Relaxed structures from a DFT study of the reaction N (adatom) + As (top layer) → N (top layer) + As (adatom) (incorporation of an adatom) on clean InAs(110)

They can include metastable forms and reference structures, such as a clean host or a free molecule. Learned potentials proposed many of the starting structures, and made any amorphous part.

A slab (As30H12In30N, net moment 1 μB), relaxed in r2SCAN+rVV10 with the first 24 atoms held:
73
Lattice="12.9031 0 0 0 12.1652 0 0 0 25" pbc="T T F"
H 0 1.01 6
H 4.301 1.01 6
H 8.602 1.01 6
H 0 7.093 6
H 4.301 7.093 6
H 8.602 7.093 6
H 2.151 3.679 6.18
H 6.452 3.679 6.18
H 10.753 3.679 6.18
H 2.151 9.761 6.18
H 6.452 9.761 6.18
H 10.753 9.761 6.18
In 0 0 7.429
In 4.301 0 7.429
In 8.602 0 7.429
As 2.151 4.562 7.429
As 6.452 4.562 7.429
As 10.753 4.562 7.429
In 0 6.083 7.429
In 4.301 6.083 7.429
In 8.602 6.083 7.429
As 2.151 10.645 7.429
As 6.452 10.645 7.429
As 10.753 10.645 7.429
In 2.146 2.955 9.538
In 6.453 2.954 9.547
In 10.756 2.962 9.546
In 2.126 9.021 9.526
In 6.463 9.024 9.527
In 10.76 9.031 9.54
As 4.298 1.436 9.593
As 8.611 1.436 9.6
As 12.901 1.431 9.611
As 4.297 7.521 9.595
As 8.608 7.498 9.615
As 12.894 7.489 9.612
In 4.266 11.993 11.647
As 2.15 4.438 11.73
In 8.606 5.947 11.731
In 4.292 5.972 11.698
In 12.9 5.968 11.743
As 2.108 10.502 11.709
As 10.791 10.507 11.737
As 6.474 10.552 11.678
In 8.651 12.046 11.7
As 6.435 4.431 11.752
As 10.756 4.428 11.757
In 0 12.104 11.761
As 4.221 1.326 13.792
As 8.617 1.421 13.835
As 4.339 7.579 13.788
As 8.594 7.558 13.824
As 12.901 1.509 13.921
In 6.358 2.818 13.882
As 0.028 7.492 13.9
In 2.149 9.053 13.949
In 6.467 9.119 13.907
In 2.2 3.001 13.976
In 10.714 3.027 14.037
In 10.783 9.038 13.974
In 8.618 11.631 15.543
In 0.01 11.643 15.561
In 4.295 11.59 15.56
In 0.135 5.543 15.653
In 4.548 5.81 15.681
In 8.59 5.803 15.741
As 6.906 3.671 16.314
As 2.42 4.32 16.287
As 10.752 4.368 16.349
As 2.14 10.315 16.284
As 6.469 10.333 16.265
As 10.766 10.344 16.283
N 6.52 5.496 16.419

A slab (As30H12In30N, net moment 1 μB), relaxed in r2SCAN+rVV10 with the first 24 atoms held:
73
Lattice="12.9031 0 0 0 12.1652 0 0 0 25" pbc="T T F"
H 0 1.01 6
H 4.301 1.01 6
H 8.602 1.01 6
H 0 7.093 6
H 4.301 7.093 6
H 8.602 7.093 6
H 2.151 3.679 6.18
H 6.452 3.679 6.18
H 10.753 3.679 6.18
H 2.151 9.761 6.18
H 6.452 9.761 6.18
H 10.753 9.761 6.18
In 0 0 7.429
In 4.301 0 7.429
In 8.602 0 7.429
As 2.151 4.562 7.429
As 6.452 4.562 7.429
As 10.753 4.562 7.429
In 0 6.083 7.429
In 4.301 6.083 7.429
In 8.602 6.083 7.429
As 2.151 10.645 7.429
As 6.452 10.645 7.429
As 10.753 10.645 7.429
In 2.153 2.955 9.547
In 6.455 2.962 9.546
In 10.749 2.955 9.538
In 2.162 9.024 9.527
In 6.459 9.031 9.539
In 10.729 9.021 9.526
As 4.31 1.436 9.6
As 8.6 1.431 9.611
As 12.9 1.436 9.593
As 4.307 7.498 9.615
As 8.593 7.489 9.612
As 12.9 7.521 9.596
In 12.868 11.994 11.648
As 10.752 4.438 11.73
In 4.304 5.946 11.73
In 8.599 5.968 11.743
In 12.895 5.97 11.698
As 6.49 10.506 11.736
As 10.71 10.502 11.709
As 2.173 10.553 11.678
In 4.35 12.045 11.699
As 2.135 4.43 11.753
As 6.454 4.428 11.757
In 8.602 12.105 11.761
As 12.824 1.327 13.792
As 4.315 1.419 13.835
As 0.037 7.58 13.788
As 4.292 7.557 13.823
As 8.599 1.509 13.921
In 2.059 2.819 13.884
As 8.629 7.492 13.9
In 2.165 9.119 13.906
In 10.75 9.053 13.948
In 6.412 3.027 14.036
In 10.802 3.001 13.976
In 6.48 9.038 13.973
In 4.317 11.63 15.544
In 8.612 11.643 15.56
In 12.896 11.59 15.559
In 8.732 5.542 15.652
In 0.243 5.812 15.682
In 4.283 5.803 15.741
As 2.6 3.669 16.319
As 11.018 4.32 16.287
As 6.444 4.368 16.349
As 2.166 10.333 16.265
As 6.465 10.343 16.282
As 10.741 10.315 16.284
N 2.215 5.495 16.421

A slab (As30H12In30N, net moment 1 μB), relaxed in r2SCAN+rVV10 with the first 24 atoms held:
73
Lattice="12.9031 0 0 0 12.1652 0 0 0 25" pbc="T T F"
H 0 1.01 6
H 4.301 1.01 6
H 8.602 1.01 6
H 0 7.093 6
H 4.301 7.093 6
H 8.602 7.093 6
H 2.151 3.679 6.18
H 6.452 3.679 6.18
H 10.753 3.679 6.18
H 2.151 9.761 6.18
H 6.452 9.761 6.18
H 10.753 9.761 6.18
In 0 0 7.429
In 4.301 0 7.429
In 8.602 0 7.429
As 2.151 4.562 7.429
As 6.452 4.562 7.429
As 10.753 4.562 7.429
In 0 6.083 7.429
In 4.301 6.083 7.429
In 8.602 6.083 7.429
As 2.151 10.645 7.429
As 6.452 10.645 7.429
As 10.753 10.645 7.429
In 2.154 2.94 9.516
In 6.453 2.944 9.533
In 10.76 2.95 9.543
In 2.156 9.04 9.545
In 6.441 9.039 9.54
In 10.747 9.032 9.531
As 0.003 1.416 9.612
As 4.302 1.419 9.615
As 8.606 1.427 9.604
As 4.3 7.508 9.609
As 8.596 7.512 9.606
As 12.901 7.522 9.592
As 6.467 4.434 11.718
As 10.762 4.42 11.746
As 2.151 4.457 11.667
In 4.318 5.956 11.718
In 8.62 5.965 11.715
In 12.897 5.976 11.696
As 6.435 10.527 11.73
As 10.742 10.512 11.72
In 8.595 12.047 11.713
In 12.9 12.033 11.726
As 2.155 10.499 11.758
In 4.281 12.073 11.757
As 0.009 7.521 13.827
As -0.001 1.417 13.866
As 8.582 1.418 13.86
As 4.294 1.476 13.917
In 2.126 2.984 13.861
As 4.327 7.455 13.884
As 8.612 7.508 13.864
In 6.444 9.032 13.939
In 10.763 9.044 13.947
In 10.743 2.929 13.976
In 6.46 2.995 13.953
In 2.191 9.007 13.99
N 1.62 4.346 15.38
In 12.737 5.56 15.512
In 8.638 5.535 15.558
In 0.007 11.602 15.555
In 4.3 11.617 15.565
In 8.602 11.605 15.552
In 4.511 5.775 15.906
As 6.54 4.201 16.307
As 10.72 4.187 16.326
As 2.158 10.321 16.294
As 6.449 10.315 16.265
As 10.754 10.32 16.275
As 2.172 5.113 16.937

A slab (As30H12In30N, net moment 1 μB), relaxed in r2SCAN+rVV10 with the first 24 atoms held:
73
Lattice="12.9031 0 0 0 12.1652 0 0 0 25" pbc="T T F"
H 0 1.01 6
H 4.301 1.01 6
H 8.602 1.01 6
H 0 7.093 6
H 4.301 7.093 6
H 8.602 7.093 6
H 2.151 3.679 6.18
H 6.452 3.679 6.18
H 10.753 3.679 6.18
H 2.151 9.761 6.18
H 6.452 9.761 6.18
H 10.753 9.761 6.18
In 0 0 7.429
In 4.301 0 7.429
In 8.602 0 7.429
As 2.151 4.562 7.429
As 6.452 4.562 7.429
As 10.753 4.562 7.429
In 0 6.083 7.429
In 4.301 6.083 7.429
In 8.602 6.083 7.429
As 2.151 10.645 7.429
As 6.452 10.645 7.429
As 10.753 10.645 7.429
In 2.148 2.94 9.516
In 6.444 2.949 9.543
In 10.751 2.944 9.533
In 2.145 9.04 9.545
In 6.457 9.032 9.531
In 10.763 9.039 9.54
As 4.297 1.416 9.612
As 8.598 1.427 9.604
As 12.901 1.419 9.615
As 0 7.508 9.609
As 4.303 7.522 9.592
As 8.608 7.512 9.607
As 6.442 4.42 11.746
As 10.737 4.434 11.718
As 2.151 4.457 11.667
In 4.307 5.976 11.695
In 8.584 5.965 11.716
In 12.886 5.956 11.719
As 6.462 10.512 11.72
As 10.769 10.527 11.731
In 4.303 12.033 11.726
In 8.609 12.047 11.713
As 2.146 10.499 11.758
In 0.019 12.073 11.757
As 4.292 7.521 13.827
As 4.301 1.417 13.866
As 8.622 1.418 13.86
As 0.007 1.476 13.917
In 2.174 2.985 13.862
As 8.592 7.508 13.864
As 12.877 7.455 13.885
In 6.441 9.044 13.946
In 10.76 9.032 13.939
In 6.461 2.928 13.975
In 10.744 2.995 13.954
In 2.11 9.007 13.99
N 2.68 4.346 15.38
In 4.467 5.559 15.509
In 8.565 5.534 15.558
In 0.001 11.617 15.565
In 4.294 11.602 15.554
In 8.602 11.605 15.552
In 12.693 5.774 15.907
As 6.483 4.186 16.326
As 10.663 4.201 16.307
As 2.143 10.32 16.294
As 6.45 10.32 16.274
As 10.755 10.315 16.266
As 2.129 5.115 16.937

A slab (As30H12In30N, net moment 1 μB), relaxed in r2SCAN+rVV10 with the first 24 atoms held:
73
Lattice="12.9031 0 0 0 12.1652 0 0 0 25" pbc="T T F"
H 0 1.01 6
H 4.301 1.01 6
H 8.602 1.01 6
H 0 7.093 6
H 4.301 7.093 6
H 8.602 7.093 6
H 2.151 3.679 6.18
H 6.452 3.679 6.18
H 10.753 3.679 6.18
H 2.151 9.761 6.18
H 6.452 9.761 6.18
H 10.753 9.761 6.18
In 0 0 7.429
In 4.301 0 7.429
In 8.602 0 7.429
As 2.151 4.562 7.429
As 6.452 4.562 7.429
As 10.753 4.562 7.429
In 0 6.083 7.429
In 4.301 6.083 7.429
In 8.602 6.083 7.429
As 2.151 10.645 7.429
As 6.452 10.645 7.429
As 10.753 10.645 7.429
In 2.154 2.931 9.509
In 6.462 2.95 9.542
In 10.749 2.947 9.538
In 2.141 9.033 9.527
In 6.458 9.042 9.542
As 4.313 1.423 9.603
As 8.607 1.41 9.62
As 12.895 1.419 9.615
As 4.304 7.525 9.594
As 8.602 7.509 9.618
As 12.892 7.523 9.588
In 10.747 9.052 9.559
As 2.165 4.431 11.661
As 6.443 4.427 11.738
As 10.766 4.464 11.71
In 0.034 5.973 11.683
In 4.299 5.983 11.698
In 8.594 5.965 11.737
As 2.134 10.54 11.697
As 6.451 10.508 11.747
In 4.296 12.045 11.713
In 8.616 12.03 11.74
As 10.758 10.471 11.802
In 12.881 12.069 11.752
As 4.256 1.407 13.871
As 0.009 1.475 13.913
As 8.627 1.451 13.863
In 6.419 2.894 13.933
In 2.154 3.01 13.916
In 10.772 3.028 13.94
As 0.053 7.428 13.858
As 4.282 7.518 13.855
As 8.593 7.459 13.927
In 2.125 9.048 13.89
In 10.802 8.947 14.047
In 6.455 9.022 13.974
In 4.131 5.404 15.379
N 2.278 4.467 15.45
In 8.613 11.628 15.545
In 8.279 5.475 15.594
In -0.001 11.617 15.565
In 4.294 11.586 15.557
In 0.6 5.616 15.736
As 2.139 10.292 16.244
As 6.18 4.132 16.29
As 6.465 10.337 16.28
As 10.754 10.337 16.305
As 10.305 4.003 16.38
As 11.541 5.806 17.371

A slab (As30H12In30N, net moment 1 μB), relaxed in r2SCAN+rVV10 with the first 24 atoms held:
73
Lattice="12.9031 0 0 0 12.1652 0 0 0 25" pbc="T T F"
H 0 1.01 6
H 4.301 1.01 6
H 8.602 1.01 6
H 0 7.093 6
H 4.301 7.093 6
H 8.602 7.093 6
H 2.151 3.679 6.18
H 6.452 3.679 6.18
H 10.753 3.679 6.18
H 2.151 9.761 6.18
H 6.452 9.761 6.18
H 10.753 9.761 6.18
In 0 0 7.429
In 4.301 0 7.429
In 8.602 0 7.429
As 2.151 4.562 7.429
As 6.452 4.562 7.429
As 10.753 4.562 7.429
In 0 6.083 7.429
In 4.301 6.083 7.429
In 8.602 6.083 7.429
As 2.151 10.645 7.429
As 6.452 10.645 7.429
As 10.753 10.645 7.429
In 2.148 2.931 9.509
In 6.455 2.948 9.539
In 10.742 2.949 9.541
In 2.16 9.033 9.527
In 10.746 9.042 9.542
As 4.31 1.419 9.615
As 8.597 1.41 9.619
As 12.892 1.423 9.603
As 4.311 7.523 9.589
As 8.602 7.509 9.618
As 12.9 7.526 9.594
In 6.456 9.052 9.558
As 2.136 4.431 11.66
As 10.761 4.428 11.737
As 6.438 4.464 11.71
In 0.003 5.983 11.697
In 4.268 5.973 11.684
In 8.611 5.966 11.737
As 2.167 10.54 11.698
As 10.753 10.509 11.746
In 0.006 12.045 11.713
In 8.588 12.031 11.74
As 6.446 10.472 11.801
In 4.323 12.069 11.752
As 0.043 1.407 13.871
As 4.292 1.476 13.913
As 8.575 1.452 13.863
In 10.784 2.894 13.931
In 2.145 3.009 13.914
In 6.43 3.032 13.945
As 4.25 7.427 13.861
As 0.019 7.519 13.855
As 8.612 7.461 13.926
In 2.176 9.047 13.891
In 6.402 8.95 14.046
In 10.75 9.024 13.971
N 2.02 4.467 15.447
In 0.168 5.405 15.378
In 8.59 11.629 15.545
In 8.923 5.478 15.593
In 0.007 11.586 15.558
In 4.302 11.617 15.565
In 3.7 5.612 15.736
As 2.162 10.293 16.244
As 11.02 4.135 16.288
As 6.45 10.337 16.306
As 10.739 10.337 16.279
As 6.899 4.005 16.385
As 5.655 5.792 17.382

A slab (As30H12In30N, net moment 1 μB), relaxed in r2SCAN+rVV10 with the first 24 atoms held:
73
Lattice="12.9031 0 0 0 12.1652 0 0 0 25" pbc="T T F"
H 0 1.01 6
H 4.301 1.01 6
H 8.602 1.01 6
H 0 7.093 6
H 4.301 7.093 6
H 8.602 7.093 6
H 2.151 3.679 6.18
H 6.452 3.679 6.18
H 10.753 3.679 6.18
H 2.151 9.761 6.18
H 6.452 9.761 6.18
H 10.753 9.761 6.18
In 0 0 7.429
In 4.301 0 7.429
In 8.602 0 7.429
As 2.151 4.562 7.429
As 6.452 4.562 7.429
As 10.753 4.562 7.429
In 0 6.083 7.429
In 4.301 6.083 7.429
In 8.602 6.083 7.429
As 2.151 10.645 7.429
As 6.452 10.645 7.429
As 10.753 10.645 7.429
In 2.164 2.941 9.513
In 6.453 2.95 9.542
In 10.754 2.938 9.533
In 2.155 9.036 9.533
In 10.739 9.037 9.535
As 0.008 1.427 9.6
As 4.313 1.412 9.617
As 8.596 1.416 9.619
As 4.303 7.514 9.606
As 8.592 7.514 9.603
As 12.898 7.527 9.593
In 6.446 9.052 9.56
As 2.155 4.416 11.681
As 10.782 4.433 11.713
As 6.449 4.463 11.72
In 8.629 5.948 11.697
In 0.032 5.982 11.694
In 4.281 5.985 11.725
As 2.159 10.526 11.718
As 10.741 10.537 11.714
In 0.003 12.045 11.705
In 8.563 12.046 11.746
As 6.434 10.467 11.807
In 4.312 12.061 11.756
As 8.656 7.454 13.845
As 12.856 1.389 13.873
As 4.29 1.476 13.898
As 8.566 1.46 13.889
In 2.074 2.927 13.91
In 10.733 2.959 13.928
As 0.016 7.516 13.852
As 4.271 7.451 13.929
In 2.169 9.042 13.928
In 10.758 9.043 13.914
In 6.444 3.046 13.969
In 6.473 8.941 14.053
N 1.955 4.425 15.418
In 3.804 5.34 15.428
In 0.128 5.395 15.373
In 4.305 11.625 15.551
In 8.592 11.616 15.556
In 12.899 11.575 15.565
In 8.987 5.852 15.903
As 10.929 4.169 16.285
As 2.163 10.314 16.264
As 6.448 10.334 16.31
As 10.733 10.299 16.256
As 5.866 4.062 16.389
As 6.805 6.099 17.265

A slab (As30H12In30N, net moment 1 μB), relaxed in r2SCAN+rVV10 with the first 24 atoms held:
73
Lattice="12.9031 0 0 0 12.1652 0 0 0 25" pbc="T T F"
H 0 1.01 6
H 4.301 1.01 6
H 8.602 1.01 6
H 0 7.093 6
H 4.301 7.093 6
H 8.602 7.093 6
H 2.151 3.679 6.18
H 6.452 3.679 6.18
H 10.753 3.679 6.18
H 2.151 9.761 6.18
H 6.452 9.761 6.18
H 10.753 9.761 6.18
In 0 0 7.429
In 4.301 0 7.429
In 8.602 0 7.429
As 2.151 4.562 7.429
As 6.452 4.562 7.429
As 10.753 4.562 7.429
In 0 6.083 7.429
In 4.301 6.083 7.429
In 8.602 6.083 7.429
As 2.151 10.645 7.429
As 6.452 10.645 7.429
As 10.753 10.645 7.429
In 2.142 2.937 9.507
In 6.467 2.955 9.542
In 10.746 2.958 9.542
In 2.145 9.021 9.524
In 6.456 9.031 9.539
As 4.307 1.442 9.587
As 8.607 1.413 9.619
As 12.89 1.423 9.608
As 4.306 7.512 9.603
As 8.605 7.503 9.621
As 12.891 7.514 9.602
In 10.747 9.046 9.552
As 2.146 4.438 11.658
As 6.466 4.425 11.741
As 10.763 4.436 11.738
In 0.011 5.988 11.723
In 4.301 5.957 11.704
As 2.137 10.524 11.698
As 6.431 10.537 11.724
In 8.62 12.027 11.735
In 4.271 12.055 11.68
In 12.895 12.057 11.73
In 8.61 5.979 11.759
As 10.764 10.486 11.783
As 4.274 1.43 13.81
As 0.036 1.435 13.893
As 8.606 1.398 13.886
In 10.758 2.934 13.948
In 2.158 3.003 13.901
As 0.048 7.489 13.902
As 4.257 7.46 13.877
As 8.56 7.535 13.909
In 2.175 9.059 13.909
In 6.349 9.061 13.933
In 6.435 2.925 13.958
In 10.779 8.99 14.028
In 0.249 5.364 15.441
In 4.057 5.357 15.45
N 2.152 4.474 15.453
In 8.589 5.519 15.583
In 0.146 11.61 15.571
In 8.849 11.634 15.621
In 4.19 11.945 15.831
As 10.858 4.246 16.246
As 6.338 4.224 16.262
As 2.264 10.278 16.274
As 10.946 10.313 16.345
As 6.909 10.02 16.359
As 6.293 0.007 17.302

A slab (As30H12In30N, net moment 1 μB), relaxed in r2SCAN+rVV10 with the first 24 atoms held:
73
Lattice="12.9031 0 0 0 12.1652 0 0 0 25" pbc="T T F"
H 0 1.01 6
H 4.301 1.01 6
H 8.602 1.01 6
H 0 7.093 6
H 4.301 7.093 6
H 8.602 7.093 6
H 2.151 3.679 6.18
H 6.452 3.679 6.18
H 10.753 3.679 6.18
H 2.151 9.761 6.18
H 6.452 9.761 6.18
H 10.753 9.761 6.18
In 0 0 7.429
In 4.301 0 7.429
In 8.602 0 7.429
As 2.151 4.562 7.429
As 6.452 4.562 7.429
As 10.753 4.562 7.429
In 0 6.083 7.429
In 4.301 6.083 7.429
In 8.602 6.083 7.429
As 2.151 10.645 7.429
As 6.452 10.645 7.429
As 10.753 10.645 7.429
In 2.149 2.95 9.524
In 6.466 2.954 9.536
In 10.741 2.956 9.538
In 2.15 9.006 9.501
In 6.457 9.037 9.549
As 4.312 1.442 9.59
As 8.604 1.408 9.624
As 12.892 1.438 9.594
As 4.31 7.505 9.61
As 8.603 7.501 9.621
As 12.893 7.504 9.611
In 10.748 9.039 9.551
As 2.151 10.603 11.606
As 2.147 4.414 11.706
As 6.451 4.426 11.733
As 10.754 4.429 11.737
In 0.008 5.97 11.732
In 4.292 5.96 11.723
In 8.603 12.024 11.745
In 4.341 12.073 11.7
In 12.863 12.072 11.709
In 8.602 5.97 11.751
As 6.449 10.488 11.771
As 10.755 10.487 11.776
In 2.17 9.064 13.706
As 0.015 1.391 13.879
As 4.279 1.387 13.869
As 8.598 1.41 13.893
In 6.427 2.92 13.939
In 10.769 2.922 13.943
As 0.046 7.507 13.899
As 4.271 7.49 13.891
As 8.603 7.506 13.914
In 2.149 2.947 13.962
In 6.426 9.025 14.028
In 10.779 9.026 14.037
In 0.254 5.375 15.436
In 4.047 5.367 15.439
N 2.149 4.477 15.454
In 8.6 5.49 15.585
In 8.58 11.624 15.628
In 12.849 11.703 15.741
In 4.323 11.724 15.758
As 6.328 4.229 16.242
As 10.876 4.236 16.242
As 2.104 10.096 16.199
As 6.434 10.314 16.357
As 10.727 10.322 16.365
As 2.158 0.234 17.207

A slab (As30H12In30N, net moment 1 μB), relaxed in r2SCAN+rVV10 with the first 24 atoms held:
73
Lattice="12.9031 0 0 0 12.1652 0 0 0 25" pbc="T T F"
H 0 1.01 6
H 4.301 1.01 6
H 8.602 1.01 6
H 0 7.093 6
H 4.301 7.093 6
H 8.602 7.093 6
H 2.151 3.679 6.18
H 6.452 3.679 6.18
H 10.753 3.679 6.18
H 2.151 9.761 6.18
H 6.452 9.761 6.18
H 10.753 9.761 6.18
In 0 0 7.429
In 4.301 0 7.429
In 8.602 0 7.429
As 2.151 4.562 7.429
As 6.452 4.562 7.429
As 10.753 4.562 7.429
In 0 6.083 7.429
In 4.301 6.083 7.429
In 8.602 6.083 7.429
As 2.151 10.645 7.429
As 6.452 10.645 7.429
As 10.753 10.645 7.429
In 2.151 2.944 9.53
In 6.461 2.95 9.535
In 10.743 2.95 9.535
In 2.15 9.014 9.501
As 4.311 1.438 9.603
As 8.602 1.424 9.604
As 12.893 1.438 9.603
As 4.31 7.504 9.601
As 8.602 7.488 9.636
As 12.894 7.504 9.601
In 6.458 9.043 9.553
In 10.746 9.043 9.553
As 2.151 10.635 11.598
As 2.15 4.367 11.739
In 4.31 5.886 11.663
In 8.602 5.897 11.736
In 12.894 5.886 11.663
As 6.462 10.569 11.738
As 10.742 10.569 11.738
As 6.449 4.353 11.768
As 10.755 4.353 11.768
In 4.318 12.126 11.759
In 8.602 12.126 11.77
In 12.886 12.126 11.759
In 2.151 8.938 13.574
As 4.321 7.493 13.707
As 12.883 7.493 13.707
As 8.602 7.454 13.862
In 6.466 8.984 13.879
In 10.738 8.984 13.879
As 0.073 1.397 14.022
As 4.228 1.397 14.023
As 8.602 1.499 13.958
In 6.382 3 14.104
In 10.823 3 14.104
In 2.151 3.113 14.139
N 2.151 4.716 15.479
In 8.602 11.602 15.539
In 4.438 11.448 15.57
In 12.765 11.448 15.57
In 8.602 5.544 15.675
In 0.348 5.81 15.703
In 3.953 5.809 15.703
As 2.15 10.07 16.034
As 6.256 4.44 16.322
As 10.948 4.44 16.322
As 6.543 10.165 16.285
As 10.661 10.165 16.285
As 2.15 7.756 16.939
